Formula & Theory & Remark & E$_{max}$(proposed path) − E(adsorbed reactant) [eV] & Maximum energy along the proposed reaction path, relative to the gas-phase reactant [eV] \\
\hline
reaction HBr* → Br* + H* on Si/Ti-terminated C54-TiSi2(131) (axes a < b < c) & rev-vdW-DF2 & this method missed its lab check; probably too high; no saddle, as the path falls straight to the products; the top lies below the separated reactants or products & -0.09 & -0.77 \\